Simulation summary

1. threefold-coordinated Si atom with one dangling bond and three O neighbours, near the interface between SiO2 and Si0.5Ge0.5(001) strained to the Si lattice, 3.6 Å into the amorphous SiO2 from interface 2, total charge +1, reaction: Si-H + H on an anion → bare Si + H2: r²SCAN (remark: one path at one site in one model; the same calculation in HSE06 missed its lab check) relative IS energy (reference: neutral dangling bond alone + H2 gas + hole at Ev of Si0.5Ge0.5) 0.12 eV, E_saddle w.r.t. isolated dangling bond (q = 0) + H2(g) + hole at the Si0.5Ge0.5 VB edge 0.81 eV, energy of the reaction end point, taking the isolated charge-neutral dangling bond plus H2(g) plus a hole at the Si0.5Ge0.5 VBM as zero 0.49 eV